First-principles data

Within r²SCAN, Cl2 O7 Ta2 Y2 (C2/m) is found to have a formation energy of -3.29 eV/atom.
F8 Sn1 Th1 (P4bm) was studied in r2SCAN+rVV10, where its formation energy equals -3.51 eV/atom.
Within vdW-DF-cx, Ac1 I1 In1 (P-3m1) is found to have a formation energy of -0.99 eV/atom.
Within r²SCAN, B2 Ba1 Hf1 O6 (R-3) is found to have a formation energy of -3.21 eV/atom.
Cu1 Ga3 Pr1 (I4mm) was studied in r²SCAN, where its formation energy equals -0.59 eV/atom.
Ir2 Ni1 Zn1 (I-4m2) was studied in r²SCAN, where its formation energy equals -0.07 eV/atom.
Ac1 Ag1 Si1 (I4<sub>1</sub>md) was studied in r²SCAN, where its formation energy equals -0.54 eV/atom.
Within r2SCAN+rVV10, β-CoO<sub>2</sub>H is found to have a formation energy of -1.29 eV/atom.
In2 La1 (Imma) was studied in r²SCAN, where its formation energy equals -0.67 eV/atom.
Within r²SCAN, LiTiO(PO4) (Pna21) is found to have a formation energy of -2.78 eV/atom.
Ca2MgO2Br2 (P21/m) was studied in r2SCAN+rVV10, where its formation energy equals -2.56 eV/atom.
Within r²SCAN, Ba1 O1 S1 Zn1 (P6<sub>3</sub>mc) is found to have a formation energy of -1.99 eV/atom.
In the lab, GeO2 (P3121) shows a formation enthalpy of -132.58 kcal/mol (hexagonal, 298 K, fluorine bomb calorimetry). alpha-quartz GeO<sub>2</sub> was studied in r²SCAN, where its formation energy equals -1.76 eV/atom.
Ac1 Na1 S2 (P2/m) was studied in GGA-PBEsol, where its formation energy equals -1.81 eV/atom.
In the lab, Cl1 In1 (P213) shows a formation enthalpy of -186 kJ/mol (298 K). Cl1 In1 (Cmcm) was studied in r2SCAN+rVV10, where its formation energy equals -1.00 eV/atom.
Al1 Ir1 La1 (P4/nmm) was studied in r²SCAN, where its formation energy equals -0.86 eV/atom.
Within r²SCAN, Al1 Mo2 O8 Rb1 (P-3) is found to have a formation energy of -2.44 eV/atom.
Cd2(PO4)(OH) (Cc) was studied in r2SCAN+rVV10, where its formation energy equals -1.82 eV/atom.
Pb2(HF2)(PF6)F2 (P-1) was studied in r2SCAN+rVV10, where its formation energy equals -2.63 eV/atom.
Within r²SCAN, Ge2 Ni1 (Cmce) is found to have a formation energy of -0.09 eV/atom.
KHg2-type SrAl<sub>2</sub> was studied in r²SCAN, where its formation energy equals -0.30 eV/atom.
In experiments on PtO2 (phase not stated), the formation enthalpy is -133.98 kJ/mol (298 K). Within r2SCAN+D4, α-PtO<sub>2</sub> (P6<sub>3</sub>mc) is found to have a formation energy of -0.58 eV/atom.
Na1 Pd1 (Pm-3m) was studied in GGA-PBE, where its formation energy equals 0.05 eV/atom.
Within r²SCAN, Cu1 S2 Zn1 (R3m) is found to have a formation energy of -0.60 eV/atom.